Calculated properties

scalar-relativistic r²SCAN predicts that the neon–titanium neutral-atom pair in isolation (lowest electronic state found) has an energy of the highest occupied orbital at an internuclear distance of 1.5 Å of -3.54 eV, an energy of the highest occupied orbital at an internuclear distance of 1.6 Å of -3.56 eV, an energy of the highest occupied orbital at an internuclear distance of 1.8 Å of -2.26 eV, an energy of the highest occupied orbital at an internuclear distance of 2 Å of -2.44 eV, an energy of the highest occupied orbital at an internuclear distance of 2.2 Å of -2.58 eV and an energy of the highest occupied orbital at an internuclear distance of 2.4 Å of -2.66 eV. scalar-relativistic r²SCAN gives an isolated pair of neutral B and O atoms (lowest electronic state found) an energy of the highest occupied orbital at an internuclear distance of 0.6 Å of -5.71 eV, an energy of the highest occupied orbital at an internuclear distance of 0.7 Å of -7.36 eV, an energy of the highest occupied orbital at an internuclear distance of 0.8 Å of -7.87 eV, an energy of the highest occupied orbital at an internuclear distance of 0.9 Å of -8.22 eV and an energy of the highest occupied orbital at an internuclear distance of 1 Å of -8.49 eV. scalar-relativistic r²SCAN gives the nitrogen–cesium neutral-atom pair in isolation (lowest electronic state found) an energy of the highest occupied orbital at an internuclear distance of 1.8 Å of -4.27 eV, an energy of the highest occupied orbital at an internuclear distance of 2 Å of -3.70 eV and an energy of the highest occupied orbital at an internuclear distance of 2.2 Å of -3.12 eV. scalar-relativistic r²SCAN predicts that the germanium–rubidium neutral-atom pair in isolation (lowest electronic state found) has an energy of the highest occupied orbital at an internuclear distance of 2.2 Å of -2.83 eV, an energy of the highest occupied orbital at an internuclear distance of 2.4 Å of -3.04 eV and an energy of the highest occupied orbital at an internuclear distance of 2.6 Å of -3.20 eV. scalar-relativistic r²SCAN gives the titanium–indium neutral-atom pair in isolation (lowest electronic state found) an energy of the highest occupied orbital at an internuclear distance of 0.6 Å of -3.87 eV, an energy of the highest occupied orbital at an internuclear distance of 0.7 Å of -3.43 eV, an energy of the highest occupied orbital at an internuclear distance of 0.8 Å of -2.69 eV, an energy of the highest occupied orbital at an internuclear distance of 0.9 Å of -2.57 eV, an energy of the highest occupied orbital at an internuclear distance of 1 Å of -2.66 eV and an energy of the highest occupied orbital at an internuclear distance of 1.1 Å of -4.02 eV. scalar-relativistic r²SCAN predicts that the argon–arsenic neutral-atom pair in isolation (lowest electronic state found) has an energy of the highest occupied orbital at an internuclear distance of 1.1 Å of -3.09 eV, an energy of the highest occupied orbital at an internuclear distance of 1.2 Å of -3.20 eV, an energy of the highest occupied orbital at an internuclear distance of 1.3 Å of -3.32 eV, an energy of the highest occupied orbital at an internuclear distance of 1.4 Å of -3.44 eV, an energy of the highest occupied orbital at an internuclear distance of 1.5 Å of -3.56 eV and an energy of the highest occupied orbital at an internuclear distance of 1.6 Å of -3.66 eV. scalar-relativistic r²SCAN predicts that the fluorine–tellurium neutral-atom pair in isolation (lowest electronic state found) has an energy of the highest occupied orbital at an internuclear distance of 0.5 Å of -4.04 eV, an energy of the highest occupied orbital at an internuclear distance of 0.6 Å of -3.68 eV, an energy of the highest occupied orbital at an internuclear distance of 0.7 Å of -3.57 eV, an energy of the highest occupied orbital at an internuclear distance of 0.8 Å of -4.85 eV, an energy of the highest occupied orbital at an internuclear distance of 0.9 Å of -4.67 eV and an energy of the highest occupied orbital at an internuclear distance of 1 Å of -4.27 eV. scalar-relativistic r²SCAN gives the palladium–gold neutral-atom pair in isolation (lowest electronic state found) an energy of the highest occupied orbital at an internuclear distance of 0.4 Å of -4.06 eV, an energy of the highest occupied orbital at an internuclear distance of 0.45 Å of -4.87 eV, an energy of the highest occupied orbital at an internuclear distance of 0.5 Å of -5.12 eV, an energy of the highest occupied orbital at an internuclear distance of 0.6 Å of -6.08 eV, an energy of the highest occupied orbital at an internuclear distance of 0.7 Å of -6.08 eV and an energy of the highest occupied orbital at an internuclear distance of 0.8 Å of -6.22 eV. scalar-relativistic r²SCAN gives the magnesium–indium neutral-atom pair in isolation (lowest electronic state found) an energy of the highest occupied orbital at an internuclear distance of 1.8 Å of -4.34 eV, an energy of the highest occupied orbital at an internuclear distance of 2 Å of -4.16 eV, an energy of the highest occupied orbital at an internuclear distance of 2.2 Å of -3.90 eV, an energy of the highest occupied orbital at an internuclear distance of 2.4 Å of -3.69 eV, an energy of the highest occupied orbital at an internuclear distance of 2.6 Å of -3.52 eV and an energy of the highest occupied orbital at an internuclear distance of 2.8 Å of -3.38 eV. scalar-relativistic r²SCAN predicts that an isolated pair of neutral Zn and Mo atoms (lowest electronic state found) has an energy of the highest occupied orbital at an internuclear distance of 0.3 Å of -3.99 eV, an energy of the highest occupied orbital at an internuclear distance of 0.35 Å of -2.76 eV, an energy of the highest occupied orbital at an internuclear distance of 0.4 Å of -3.69 eV, an energy of the highest occupied orbital at an internuclear distance of 0.45 Å of -4.20 eV, an energy of the highest occupied orbital at an internuclear distance of 0.5 Å of -4.32 eV and an energy of the highest occupied orbital at an internuclear distance of 0.6 Å of -4.23 eV. scalar-relativistic r²SCAN predicts that the hydrogen–vanadium neutral-atom pair in isolation (lowest electronic state found) has an energy of the highest occupied orbital at an internuclear distance of 0.05 Å of -3.86 eV, an energy of the highest occupied orbital at an internuclear distance of 0.07 Å of -3.77 eV, an energy of the highest occupied orbital at an internuclear distance of 0.1 Å of -3.63 eV, an energy of the highest occupied orbital at an internuclear distance of 0.125 Å of -3.49 eV, an energy of the highest occupied orbital at an internuclear distance of 0.15 Å of -3.36 eV and an energy of the highest occupied orbital at an internuclear distance of 0.2 Å of -3.68 eV. scalar-relativistic r²SCAN gives the ruthenium–rhenium neutral-atom pair in isolation (lowest electronic state found) an energy of the highest occupied orbital at an internuclear distance of 1.4 Å of -3.87 eV, an energy of the highest occupied orbital at an internuclear distance of 1.5 Å of -3.90 eV, an energy of the highest occupied orbital at an internuclear distance of 1.6 Å of -3.95 eV, an energy of the highest occupied orbital at an internuclear distance of 1.8 Å of -4.06 eV and an energy of the highest occupied orbital at an internuclear distance of 2 Å of -4.11 eV. scalar-relativistic r²SCAN gives an isolated pair of neutral F and Pt atoms (lowest electronic state found) an energy of the highest occupied orbital at an internuclear distance of 1.2 Å of -4.29 eV, an energy of the highest occupied orbital at an internuclear distance of 1.3 Å of -4.87 eV, an energy of the highest occupied orbital at an internuclear distance of 1.4 Å of -5.41 eV, an energy of the highest occupied orbital at an internuclear distance of 1.5 Å of -5.83 eV and an energy of the highest occupied orbital at an internuclear distance of 1.6 Å of -6.14 eV. scalar-relativistic r²SCAN gives the carbon–sulfur neutral-atom pair in isolation (lowest electronic state found) an energy of the highest occupied orbital at an internuclear distance of 0.8 Å of -3.61 eV, an energy of the highest occupied orbital at an internuclear distance of 0.9 Å of -4.69 eV, an energy of the highest occupied orbital at an internuclear distance of 1 Å of -5.43 eV, an energy of the highest occupied orbital at an internuclear distance of 1.1 Å of -5.97 eV, an energy of the highest occupied orbital at an internuclear distance of 1.2 Å of -6.43 eV and an energy of the highest occupied orbital at an internuclear distance of 1.3 Å of -6.86 eV. scalar-relativistic r²SCAN gives an isolated pair of neutral Mg and Mn atoms (lowest electronic state found) an energy of the highest occupied orbital at an internuclear distance of 1.6 Å of -3.36 eV, an energy of the highest occupied orbital at an internuclear distance of 1.8 Å of -3.77 eV, an energy of the highest occupied orbital at an internuclear distance of 2 Å of -3.71 eV, an energy of the highest occupied orbital at an internuclear distance of 2.2 Å of -3.31 eV, an energy of the highest occupied orbital at an internuclear distance of 2.4 Å of -3.03 eV and an energy of the highest occupied orbital at an internuclear distance of 2.6 Å of -3.51 eV. scalar-relativistic r²SCAN gives an isolated pair of neutral Se and In atoms (lowest electronic state found) an energy of the highest occupied orbital at an internuclear distance of 0.8 Å of -2.19 eV, an energy of the highest occupied orbital at an internuclear distance of 0.9 Å of -2.43 eV, an energy of the highest occupied orbital at an internuclear distance of 1 Å of -2.83 eV, an energy of the highest occupied orbital at an internuclear distance of 1.1 Å of -3.27 eV, an energy of the highest occupied orbital at an internuclear distance of 1.2 Å of -3.68 eV and an energy of the highest occupied orbital at an internuclear distance of 1.3 Å of -4.07 eV.